DFT results

4H-SiC (P63mc), vacancy of Si next to interstitial O, 4H polytype, charge +1, spin 1/2, on the hexagonal site of Si, about Cs symmetry, nucleus: C with 4 Si at 1.88 to 1.89 Å, 2.88 Å from the atom with the most spin, mean of 2 alike
functional: r2SCAN on HSE06 geometries
remark: a lower, rearranged state exists; in a test radical the isotropic part was over 25% off the all-electron value
isotropic HFCC for ¹³C: 21.6 MHz
anisotropic ¹³C HFC A_aniso (A∥ = A_iso + 2A_aniso): 4.36 MHz